DFT results

Compound	Symmetry	System	Method	Remark	Result
4H-SiC	P63mc, no. 186	V_C–H_i center, 4H polytype, charge +3, C1 but nearly Cs symmetry, local vibrational mode: the only one	r2SCAN meta-GGA	may lie within the host's longitudinal optical band	KE(defect H)/KE(mode) 0.65; inclination to the c axis of the motion of the hydrogen atom in the defect 54 degrees
GaN	-	Zn_Ga–H_i center, charge 0, C3v symmetry, local vibrational mode: the 2nd highest of 3, 2-fold degenerate	r2SCAN meta-GGA	may lie within the host's longitudinal optical band	KE(defect H)/KE(mode) 0.34; fraction of the mode's kinetic energy on one N atom 1.01 Å from the defect H atom 0.29
beta-Si3N4	-	C_Si–O_N center, charge +1, Cs symmetry, local vibrational mode: the 3rd highest of 3, in a phonon gap	r2SCAN meta-GGA	may lie within the host's longitudinal optical band	KE(defect C)/KE(mode) 0.15; squared amplitude of the normalized mass-weighted eigenvector on a Si atom 1.65 Å from the defect O 0.11; squared amplitude of the normalized mass-weighted eigenvector on a Si atom 1.64 Å from the defect O 0.11; KE(defect O)/KE(mode) 0.10; fractional contribution to the mode's kinetic energy from the larger contributor of 2 nitrogen atoms 1.41 Å from the defect's carbon 0.06; mode kinetic energy fraction on N at 1.41 Å from the defect C atom (lower value of 2 such neighbors) 0.06
Si	-	Sn_Si–N_i center, charge 0, Cs symmetry, local vibrational mode: the 3rd highest of 3, mostly of atoms other than the defect's N	r2SCAN meta-GGA	-	kinetic energy fraction of the mode localized on the larger contributor of the 2 Si neighbors at 1.76 Å from the defect N 0.37; fraction of the mode's kinetic energy on a Si atom 1.76 Å from the defect's N atom (smaller fraction of 2 such atoms) 0.26; squared amplitude of the normalized mass-weighted eigenvector on a Si atom 1.73 Å from the defect N 0.15
monoclinic HfO2	P21/c	C on O's site next to Y on Hf's site, charge +3, at a 3-fold site of O, C1 symmetry, local vibrational mode: the highest of 2, mainly a stretch of O-C	r2SCAN meta-GGA	-	KE(defect C)/KE(mode) 0.68; fractional contribution to the mode's kinetic energy from the larger contributor of 2 oxygen atoms 1.29 Å from the defect's carbon 0.27; mode kinetic energy fraction on O at 1.29 Å from the defect C atom (lower value of 2 such neighbors) 0.04
alpha-quartz SiO2	-	C_O–Mg_Si center, charge 0, C1 symmetry, local vibrational mode: the only one, mainly a stretch of O-C	r2SCAN meta-GGA	the ground state's spin is unsure; may lie within the host's longitudinal optical band	KE(defect C)/KE(mode) 0.58; fraction of the mode's kinetic energy on one O atom 1.37 Å from the defect C atom 0.31; squared amplitude of the normalized mass-weighted eigenvector on a Si atom 1.85 Å from the defect C 0.03; inclination to the c axis of the motion of the carbon atom in the defect 80 degrees